We ran r2SCAN, at 300 K with vibrations on cubic Mn7Ni4Al5 (P-43m) and found that its r2SCAN volume at room temperature including vibrational effects is 13.10 Å³ per atom.
We ran r2SCAN+rVV10 on ZnIn2NF5 (Pmn21) and found that its formation energy per atom is -2.06 eV per atom.
When rhombohedral PtI2 (platinous iodide) (R-3) is calculated with DFT (r2SCAN), the magnetic moment is 0.00 μB per atom.
We ran Boltzmann equation in r2SCAN on orthorhombic Cu3TiTa3O11 (C222_1) (temperature: 300) and found that its BTE-calculated mean phonon thermal conductivity κph at room temperature using the r²SCAN functional is 2.31 W/mK, its average relative linewidth ⟨Γ/ω⟩ at room temperature from the r2SCAN phonon Boltzmann equation is 3.42 % and its proportion of κL due to wave-like phonon tunnelling at room temperature (Boltzmann equation, r2SCAN) is 33.21 %.
We ran DFT (r2SCAN) on tetragonal Zr2PdPtSn2 (P-4m2) (temperature: 300) and found that its phonon thermal conductivity κph in the direction where it is highest, from the Boltzmann equation with r2SCAN at room temperature is 13.04 W/mK, its isotopically pure average lattice thermal conductivity at room temperature (r2SCAN, BTE) is 13.31 W/mK, its relative weight of four-phonon processes in the scattering of heat-conducting phonons at room temperature (r2SCAN Boltzmann transport) is 4.5 %, its MFP below which phonons contribute 50% of κ_lat at room temperature (r²SCAN, BTE) is 68.1 nm, its aa component of the lattice thermal conductivity tensor at room temperature (BTE with r2SCAN force constants) is 13.04 W/mK and its lattice thermal cond. κ_latt ∥ b (T = 300 K, r2SCAN, Boltzmann eq.) is 13.04 W/mK.
When tetragonal CaCoN (P4_2/mmc) (temperature: 300) is calculated with DFT (r2SCAN) (remark: without scattering by spins), the phonon thermal conductivity κph in the direction where it is highest, from the Boltzmann equation with r2SCAN at room temperature is 29.18 W/mK, the isotopically pure average lattice thermal conductivity at room temperature (r2SCAN, BTE) is 22.24 W/mK, the aa component of the lattice thermal conductivity tensor at room temperature (BTE with r2SCAN force constants) is 29.18 W/mK, the lattice thermal cond. κ_latt ∥ b (T = 300 K, r2SCAN, Boltzmann eq.) is 29.18 W/mK and the phonon thermal conductivity along the c axis at room temperature from r2SCAN Boltzmann transport calculations is 7.50 W/mK.
When a (010) slab of triclinic CaGa3AlThN6 (P1) is calculated with DFT (PBEsol) (remark: may be polar), the E_surf is 1.60 J m-2.
We ran DFT (r2SCAN) on Li4B3C5 (Cmm2) and found that its bulk modulus B is 173 GPa.
We ran r2SCAN+rVV10 on Li2CaSe2 (P-3m1) and found that its theoretical density is 3.37 g/cm^3, its signed distance to the hull of all other phases (positive above) is 3 meV per atom and its cohesive energy of the solid is 3.96 eV per atom.
We ran DFT (r2SCAN) on monoclinic Sr2GeI2 (C2/m) and found that its formation energy per atom is -1.42 eV per atom.
We ran r2SCAN+rVV10 on GaSe (C2/m) and found that its magnetic moment is 0.00 μB per atom.
We ran Boltzmann equation in PET-MAD, on a structure that the potential relaxed and DFT didn't on CaBe2P2O8 (P-3) (temperature: 300) and found that its off-diagonal fraction κOD/κL at room temperature (phonon Boltzmann transport, MLFF) is 2.56 %, its Γ_4ph/Γ_total of heat-carrying modes (300 K, BTE, ML potential) is 5.0 %, its phonon MFP at 50% of cumulative κL at room temperature from the Boltzmann transport equation with an MLIP is 25.7 nm, its phonon thermal conductivity along a at room temperature from the BTE with MLIP force constants is 11.59 W/mK, its b-axis lattice thermal conductivity at room temperature (machine-learned interatomic potential, phonon BTE) is 11.59 W/mK and its c-axis lattice thermal conductivity at room temperature from the Boltzmann transport equation with a machine-learned potential is 8.28 W/mK.